Calculated properties

Compound & Symmetry & System & Theory & Remark & Result \\
\hline
C & Fd-3m & Re on C's site, charge -1, no free-carrier scattering & PBEsol (partly with r2SCAN force constants) + T-matrix and Boltzmann transport & the same calculation in r2SCAN missed its lab check on dopants that give free carriers; from a small supercell, whose images affect the defect strongly & lattice contribution to the thermal conductivity at room temperature with 1 × 10¹⁷ defects per cm³ 2280 W/mK; κ_lat(300 K) at a defect concentration of 1×10¹⁸ cm⁻³ 2110 W/mK; lattice thermal conductivity κl (300 K, 1e19 defects/cm³) 1410 W/mK; lattice thermal conductivity κL (300 K, 1e20 defects/cm³) 440 W/mK \\
Sb in place of one Nb atom 4.1 Å below the Si-terminated NbSi2(10-12) surface & - & - & rev-vdW-DF2 & this method missed its lab check on pure metals; metastable, as a structure with a displaced host atom lies lower & ΔE for host + SbH3(g) → host with Sb in place of one Nb + 3/2 H2(g) + Nb(s) 3.46 eV \\
Ti(CH3CH(CH3)O)* → Ti* + CH3CH(CH3)O* over the N/Ti-terminated TiN (100) surface & - & - & r2SCAN+rVV10//rev-vdW-DF2 & this method puts whole depositions too far uphill & ΔE_rxn (species adsorbed separately) 1.44 eV \\
a shorted capacitor of polar (Pca21) Hf0.5Zr0.5O2 (001) between Ti-ended TiN(111) electrodes & - & 8 cation planes thick, ordered alloy, rock-salt TiN strained to fit the film, abrupt single-domain model, polarization counted from cubic fluorite, with 1/6 O removed for each outermost cation at its top interface, polarized away from the top interface & r2SCAN+rVV10 & not checked against measurements; the film became distorted at an interface; the reference film became distorted at an interface & change in conduction band offset at the top electrode relative to the stoichiometric interface -0.03 eV \\
gas-phase dissociative ionization e⁻ + Si(allyl)F3 → SiF3 + allyl⁺ + 2 e⁻ & - & - & CCSD(T)//ωB97X-D3(BJ) & not checked against measurements & thermochemical reaction threshold ΔE(0 K) 11.73 eV \\
gas-phase oxidative addition Ir(MeCp) + Si2H6 → Ir(MeCp)(SiH3)2 & - & - & ωB97M-V//ωB97X-D3(BJ) & this method missed its lab check on transition metals' reaction enthalpies; strong spin-orbit coupling is left out & ΔH of reaction at 298 K -355.7 kJ mol⁻¹; reaction free energy ΔG at 100 °C and 1 bar -288.5 kJ mol⁻¹; reaction free energy ΔG at 200 °C and 1 bar -269.8 kJ mol⁻¹; reaction free energy ΔG at 300 °C and 1 bar -251.1 kJ mol⁻¹; reaction free energy ΔG at 400 °C and 1 bar -232.5 kJ mol⁻¹ \\
CsCl-type LuPd & Pm-3m, cubic & r2SCAN-optimized geometry & r2SCAN + SOC & - & average Fermi velocity 8.60 ×10⁵ m/s \\
a C dangling bond (backed by three Si) near the interface of SiO2 on the polar faces of 4H-SiC & - & 0.8 Å into the 4H-SiC from interface 2, the C face, (000-1), of 4H-SiC against SiO2, total charge 0, reaction: C-H → bare C + H in a nearby bond & r2SCAN meta-GGA & one path at one site in one model; the same calculation in HSE06 missed its lab check & energy barrier from the initial state to the transition state 3.57 eV; reverse reaction barrier 0.13 eV; reaction energy (negative = exothermic) 3.43 eV \\
bcc W(100) with 3.7 O atoms per nm², deposited at random and annealed & - & mean of 2 samples, 161 Å² surface cell & PBEsol + Boltzmann transport & the same calculation in r2SCAN missed its lab check; the bare face reconstructs in this cell & surface diffuseness 1 − p (0 = fully specular) 0.766; thickness-normalized surface resistivity contribution, Δρ·t per surface, thick film 13.26 μΩ cm nm \\
the reactant complex of the gas-phase ligand exchange SiHCl3 + AlI3 → SiCl3I + AlHI2 & - & singlet & PW6B95-D3(BJ)//ωB97X-D3(BJ) & not checked against measurements & relative enthalpy at 298 K (vs. separated reactants) -32.6 kJ mol⁻¹ \\
gas-phase reaction W(CO)5(PEt3) → W(CO)4(PEt3) + CO & - & - & a collision-limit estimate on ωB97M(2)//PBE0-D3(BJ) & not checked against measurements & log10(k∞,max/s⁻¹) at 200 °C -2.4; log10(k∞,max/s⁻¹) at 300 °C 1.2; log10(k∞,max/s⁻¹) at 400 °C 3.7 \\
β-phase Si3N4(0001) covered by 6.0 OH and 6.0 NH per nm² & - & dicarbonyl(methylcyclopentadienyl)(nitrosyl)molybdenum adsorbed, A = 1.50 nm² per cell & transition-state theory on optB88-vdW//r2SCAN+rVV10 & not checked against measurements; the slab has a lower form & Arrhenius desorption activation energy of the intact molecule at 250 °C 0.79 eV; log10 of the molecular desorption rate constant in s⁻¹ at 150 °C 8.4; log10 of the molecular desorption rate constant in s⁻¹ at 250 °C 10.3; log10 of the molecular desorption rate constant in s⁻¹ at 350 °C 11.5; log10 of the molecular desorption rate constant in s⁻¹ at 450 °C 12.3 \\
SiI2OCH(CH3)2 adsorbed on Si-terminated TiSi2(111) (Strukturbericht C54) & - & - & optB88-vdW//rev-vdW-DF2 & the same calculation in rev-vdW-DF2 missed its lab check & formation energy against CH4(g), H2O(g), SiH4(g), HI(g) and H2(g) -1.75 eV \\
gaseous InMe2(OSiH3)⁻ & - & doublet, anion of: dimethyl(siloxo)indium & ωB97X-D3(BJ) & - & Hirshfeld charge q(In) 0.22 e; q_Hirshfeld per Me ligand -0.32 e; Hirshfeld charge on the siloxo ligand -0.58 e; Hirshfeld ρs(In) 0.72; spin population (Hirshfeld) of each Me ligand 0.11; Hirshfeld spin population on the siloxo ligand 0.06 \\
low-density a-InGaZnO4 model with ρ = 5.53 g·cm⁻³ & - & O atom (of a hydroxyl; neighbours Ga at 1.87 Å (which has 4 O), In at 2.22 Å (6 O); H at 0.980 Å; 0.98 Å from the defect) at interstitial H (charge +1; as a hydroxyl; nearest metals Ga at 2.4 Å, In at 2.7 Å, Ga at 2.8 Å, Zn at 2.9 Å and Ga at 2.9 Å), broadened by 1 eV, energy scale aligned to the experimental peak of ZnO & r2SCAN with a full core hole & not checked against measurements; a learned potential made the glass & O K-edge XAS cross section at the maximum of the sole peak 1.43 Mb \\
TiSi & Pnma, orthorhombic & diffusion of interstitial F & r2SCAN+rVV10 on rescaled r2SCAN geometries & not checked against measurements & activation barrier for 3D migration neglecting zero-point vibrational energy 1.58 eV; 3D diffusion barrier with r2SCAN zero-point correction 1.57 eV \\
AlN & - & substitutional Hf impurity at the Al site, q = +1 & DFT (PBEsol) & - & on-site force constant of Hf along the softest direction 26.8 eV/Å²; intermediate principal value of the onsite force-constant tensor Φii of the hafnium atom 34.2 eV/Å²; largest eigenvalue of the on-site force-constant matrix of Hf 34.2 eV/Å² \\
Ti-N scission by HF2⁻ at an oxidized Ti nitride surface (aqueous, cluster model Ti(OH)3-NH2) & - & 3 additional explicit water molecules, 1 M etchant, pathway in which the metal first binds the incoming group & ωB97M-V/SMD//B3LYP-D4 & this method missed its lab check; the change with temperature is unreliable; the metal has fewer neighbors than in many solids, so may react far more easily than its film; the metal may hold too few waters; ωB97M-V's barriers on metals are below measured ones & Gibbs energy of activation at 80 °C taken as the largest increase from the reactants or any preceding minimum 25.8 kJ mol⁻¹; decadic logarithm of the Eyring–Polanyi rate per bond in s⁻¹ at 80 °C with etchant at 1 mol dm⁻³ 9.1 \\
Ru(0001), with a quarter layer of O in hcp hollows (2×2), after adsorbing 7.9 Cl per nm² & - & 1.01 nm² cell & r2SCAN+rVV10 & - & total number of ruptured back bonds in the cell 0.0 \\
O adsorbed on clean Al(100), coverage 3.1 nm⁻² & - & reaction O(g) → O(surface), surface area of 1.27 nm² per cell & r2SCAN+rVV10 & this method missed its lab check; a rebuilt layer, which a real surface needn't reach & avg. reaction energy, zero to current coverage -7.49 eV \\
H2O on unpassivated Si(111) (2×2) with adatoms and rest atoms & - & molecular adsorbate, areal density 0.65 nm⁻² & r2SCAN+rVV10 & this method missed its lab check & adsorption energy, defined as E(adsorbate/surface) − E(surface) − E(free adsorbate) -0.36 eV \\
Ge substituting for one Cu atom at a depth of 1.0 Å in Al-terminated θ-CuAl2(001) & - & Ge displaced from the lattice site after relaxation & BEEF-vdW on rescaled rev-vdW-DF2 geometries & the same calculation in rev-vdW-DF2 missed its lab check on pure metals & E_sub (Ge replacing Cu, solid Ge and Cu as references) 0.48 eV; E_segr from a like site at 3.5 Å depth to this site (negative if exothermic) -0.77 eV \\
amorphous oxide with a metal composition of In:Ga:Zn = 2:2:1 & - & In atom (bonded to 5 O at 2.08 to 2.15 Å), quenched, defect-free, sample ID 8 & LAK on r2SCAN geometries & such values missed their lab check, which had only other elements; a learned potential made the glass & QCC C_Q for In-115 -110 MHz \\
amorphous In-Ga-Zn oxide (In:Ga:Zn = 10:1:1) & - & O atom (bonded to 4 In; 2.27 Å from the defect) at interstitial H (charge -1; as a hydroxyl; nearest metals In at 2.4 Å, In at 2.5 Å, In at 2.5 Å, In at 2.6 Å and In at 3.1 Å) & LAK on r2SCAN geometries & such values missed their lab check; a learned potential made the glass; it may ionize in a larger cell; metals trap two of the electrons, and in HSE06 such forms are almost never as stable as charge +1; includes a lasting rearrangement of the glass & nuclear quadrupole coupling constant C_Q of ¹⁷O 1.94 MHz \\